Simulation summary

formula  space group  system  theory  result  observed
Sn2STe  Cm  -3% uniaxial strain along [100]  r2SCAN  cell volume per atom 29 A^3/atom  -
GaInN4Sc2  Cmmm  -  PET-OMat-S (machine-learned potential)  incompressibility 177 GPa  -
Al2B2N3P  Pmm2  -  r2SCAN+rVV10  computed direct band gap 1.451 eV  -
BaCaHf2O6  P4/mmm  at 9 gigapascals  HSE06@PBE  computed band gap Eg 5.5 eV  -
N4Nb2TaTi  P3m1  biaxially strained by +1.5% in the (0001) plane  PET-MAD-S 1.6 (machine-learned potential)  cell volume per atom 11 A^3/atom  -
Ca2CrCu2O5  Cmmm  -  PBE+U  magnetization M 0.0 μB/atom  -
K2LiS4V  Fddd  -  r2SCAN  cell volume per atom 26 A^3/atom  -
Cd8Se3Te5  Pm  Pm ordering, 33% unlike pairs  MACE-MPA-0 (machine-learned potential)  heat of formation -0.5 eV per atom  -
TiPtS2Se2  C2/m  -  PBE+D3(BJ)  heat of formation -0.8 eV per atom  -
BiTaO4  I41/amd  -2% uniaxial strain along [001]  LDA  computed band gap Eg 2.8 eV  unstrained BiTaO4 (phase not stated): band gap 2.7 eV
Lu2AgTl  Fm-3m  at 6 GPa  rev-vdW-DF2  DOS near EF (about ±0.2 eV) 0.814 states/eV per atom; mean Fermi velocity ⟨vF⟩ 2.543 10⁵ m/s  -
In3Ga2AlAs6  C2  -  PET-OMat-S (machine-learned potential)  heat of formation -0.3 eV per atom  -